According to r²SCAN+U, RbBaUBr6 [#163] has a magnetization of 0.088 T.
According to r²SCAN+rVV10, KNaAgCl3 [#11] has a number of electrons in occupied 3p states per K atom of 6.0, a mean energy of the filled potassium 3p states measured from the valence band edge of -11.84 eV, a number of electrons in occupied 4d states per Ag atom of 9.9, a mean energy of the filled silver 4d states measured from the valence band edge of -2.02 eV, a number of electrons in occupied 3p states per Cl atom of 5.7 and a mean energy of the filled chlorine 3p states measured from the valence band edge of -1.76 eV.
According to r²SCAN+rVV10, BaAg2GeTeS3 [#1] has a bulk modulus under hydrostatic loading of 31.9 GPa.
According to r²SCAN+U+rVV10, C8H14CoO12 [P-1] has a mean local plus induced spin moment per Co atom of 3 Bohr magnetons.
According to r2SCAN, V5MoGe2 [#115] has a color coordinate L* of 82, a CIELAB a* (+ red, − green) of -1, a color parameter b* of 2 and a C* of 2.
According to r2SCAN, Ca2ZnGa3 [#69] has a ρλ along the worst axis of 29.5 ×10⁻¹⁶ Ω m².
At the r2SCAN level, NbV2Rh [#131] shows a niobium electric field gradient (V_zz) of 13.9 ×10²¹ V/m², an EFG asymmetry parameter η at the Nb site of 0.00, an unsigned quadrupole coupling constant (QCC) of Nb of 108 MHz, a highest-frequency Nb NQR line of 18.0 MHz, a vanadium electric field gradient (V_zz) of -1.11 ×10²¹ V/m² and an EFG asymmetry parameter η at the V site of 0.34.
At the r2SCAN level, Zn3Al [C2/m] shows a width of the energy range where the principal components of Re ε differ in sign of 0.00 eV and an average interband contribution to Im(ε) in the 800–2500 nm range of 50.
At the r2SCAN level, YIr2GaB [#63] shows an imaginary part of the dielectric constant due to interband transitions at 3 eV of 11 and an imaginary part of the dielectric constant due to interband transitions at 5 eV of 7.9.
At the HSE06 level, AlBS3 [Cmc21] shows a calculated E_g^dir of 3.21 eV and a calculated band-gap energy (incl. SOC) of 3.20 eV.
According to r2SCAN, Zr2CBi [#194] (remark: metallic, and in good metals electrons carry most of the heat) has a PBEsol Wiedemann-Franz electronic thermal conductivity κ_el at 300 K of 44 W m-1 K-1, a ratio of bulk modulus to shear modulus of 2.36, a v_l of 4.74 km s⁻¹, a v_t of 2.47 km s⁻¹, an average elastic wave velocity v_m of 2.76 km s⁻¹, a Θ_D of 309 K and a glass limit of κ_lat of 0.76 W m-1 K-1.
At the HSE06 level, CuGa2Se3Cl [#8] shows a calculated E_gap of 1.8 eV.
According to r²SCAN+rVV10, C8H24N7Ta [#12] has an E_coh (SOC) of 4.13 eV/atom.
According to r2SCAN, Li4P2O7 [#14] has a Bader partial charge averaged over Li sites of 0.90 e, a Bader partial charge averaged over P sites of 3.87 e and a Bader partial charge averaged over O sites of -1.62 e.
At the r2SCAN level, Fe4Co3 [#160] shows a width of the energy range where the principal components of Re ε differ in sign of 0.00 eV and an average interband contribution to Im(ε) in the 800–2500 nm range of 26.
At the r2SCAN level, Ta2VIr [P42/mmc] shows a mean atomic volume of 16 Å³ per atom.
At the r2SCAN level, Mg6Ir11B6 [#47] shows an imaginary part of the dielectric constant due to interband transitions at 3 eV of 11 and an imaginary part of the dielectric constant due to interband transitions at 5 eV of 8.6.
According to r²SCAN+rVV10, Sr2ZnTe3 [Pnma] has a m_h* along c of 0.72 m_e, a hole effective mass along the a axis of 0.87 m_e and a m_h* along b of 1.5 m_e.
At the r²SCAN+rVV10 shifted to the HSE06 gap level, Na3Pr2NdSe6 [#12] shows a refractive index at 589 nm normal to the ab plane of 2.46, a n (E ∥ b, λ = 589 nm) of 2.64 and a RI at 589 nm (along a) of 2.64.
According to r2SCAN, SrCa2MgRh [#123] has an imaginary part of the dielectric constant due to interband transitions at 0.5 eV of 36, an imaginary part of the dielectric constant due to interband transitions at 0.75 eV of 34, an imaginary part of the dielectric constant due to interband transitions at 1 eV of 20, an imaginary part of the dielectric constant due to interband transitions at 1.25 eV of 14, an imaginary part of the dielectric constant due to interband transitions at 1.5 eV of 12 and an imaginary part of the dielectric constant due to interband transitions at 2 eV of 9.6.
At the r2SCAN level, Ba2AgTaO6 [#225] shows a mean Bader atomic volume of silver of 12.5 Å^3, a mean Bader atomic volume of barium of 22.0 Å^3, a mean Bader atomic volume of tantalum of 8.8 Å^3 and a mean Bader atomic volume of oxygen of 12.8 Å^3.
At the r2SCAN level, Sc3TiGa12 [#123] shows an imaginary part of the dielectric constant due to interband transitions at 3 eV of 18 and an imaginary part of the dielectric constant due to interband transitions at 5 eV of 11.
According to r2SCAN, Ba3LaRuIrO9 [#186] has a m*_DOS (electrons) of 5.9 m_e, an electron effective density of states (Nc) at 300 K of 3.6e+20 cm^-3, a gap to the next-higher conduction band in the same spin channel of 0.00 eV, a hole effective mass m_h* of 4.1 m_e, a m*_DOS,h of 6.1 m_e and a VB effective density of states at 300 K of 3.7e+20 cm^-3.
At the r2SCAN level, Pa2O5 [C2/c] shows a Bader partial charge averaged over Pa sites of 3.02 e and a Bader partial charge averaged over O sites of -1.21 e.
According to r2SCAN, 155Gd Mössbauer spectroscopy of GdAgSi [#189] has an isomer shift δ at the Gd site referred to a source embedded in SmPd3 of 0.45 mm/s and an EFG asymmetry parameter η at the Gd site of 0.43.
At the r2SCAN level, LaMg5Ge2 [#71] shows a formation energy of -0.4 eV/atom.
At the HSE06 level, Cs3LaAc2O6 [C2/m] shows a calculated E_gap of 3.8 eV.
At the r2SCAN level, Y2Ru5ZnB2 [#127] shows an imaginary part of the dielectric constant due to interband transitions at 3 eV of 13 and an imaginary part of the dielectric constant due to interband transitions at 5 eV of 10.
According to r2SCAN, ZrCoGe2 [P4/nmm] has a 11 component of the elastic stiffness tensor in Voigt notation of 212 GPa, a 12 component of the elastic stiffness tensor in Voigt notation of 67.1 GPa, a 13 component of the elastic stiffness tensor in Voigt notation of 81.7 GPa, a 33 component of the elastic stiffness tensor in Voigt notation of 179 GPa, a 44 component of the elastic stiffness tensor in Voigt notation of 101 GPa and a 66 component of the elastic stiffness tensor in Voigt notation of 112 GPa.
At the r2SCAN level, PrRu2P2 [#139] shows a number of electrons in occupied 5d states per Pr atom of 2.2, a mean energy of the filled praseodymium 5d states measured from the Fermi level of -2.99 eV, a number of electrons in occupied 4d states per Ru atom of 7.4, a mean energy of the filled ruthenium 4d states measured from the Fermi level of -3.21 eV, a number of electrons in occupied 3p states per P atom of 3.4 and a mean energy of the filled phosphorus 3p states measured from the Fermi level of -4.96 eV.
At the r2SCAN level, VNi2Rh [#59] shows a Bader partial charge averaged over V sites of 1.21 e, a Bader partial charge averaged over Ni sites of -0.26 e and a Bader partial charge averaged over Rh sites of -0.70 e.
According to r²SCAN+rVV10, Hg2InSe [#12] has a Bader partial charge averaged over Hg sites of -0.03 e, a Bader partial charge averaged over In sites of 0.87 e and a Bader partial charge averaged over Se sites of -0.81 e.